compound, symmetry, system, method, result, experimental value
cubic La3Pb, "Pm-3m, no. 221", -, DFT-LDA, bulk modulus K 48 GPa, -
Ta6CN2, P-31m, P-31m order with 33% unlike pairs, r²SCAN, computed energy gap 0.00 eV, -
rutile O2Sn, -, -, GGA-PBE, bulk modulus K 171 GPa, bulk modulus 212.3 GPa (adiabatic)
monoclinic BiHf2LiO6, "C2/m, no. 12", -, GGA-PBE, heat of formation -2.59 eV atom⁻¹, -
tetragonal O6RuSr2Ti, "P4/mmm, no. 123", -, r²SCAN, density of states within about 0.2 eV of the Fermi energy 0.124 states/eV per atom; largest on-site spin moment 1.105 Bohr magnetons, -
MoSeTe, -, sheet, PET-MAD-S 1.6 (machine-learned potential), minimum optical phonon frequency ω_min at the Γ point (imaginary modes negative) 128.3 cm-1, -
hexagonal CoCu, "P-6m2, no. 187", -, PET-OMat-S (machine-learned potential), bulk modulus K 171 GPa, -
tetragonal RuTa2W, "P4/mmm, no. 123", +1.5% axial strain in the [110] direction, GGA-PBEsol, density of states within about 0.2 eV of the Fermi energy 0.448 states/eV per atom; strain energy per atom 3.024 meV/atom; uniaxial stress (tension positive) 4.050 GPa, -